Computed values

a-SiO2 at a surface coverage of 4.1 OH/nm², reaction O-H* + O-Nb(NtBu)(NEt2)2* → (O)2Nb(NtBu)(NEt2)* + HNEt2 (later ligand exchange; following O-H* + Nb(NtBu)(NEt2)3 → O-Nb(NtBu)(NEt2)2* + HNEt2; the grafted Nb is bonded to one O of the surface), in-plane supercell area of 1.45 nm² by r2SCAN+rVV10 (remark: may be largely strain; one patch of a glass that a learned potential made) -> length of the new Nb-O bond in the product 2.00 Å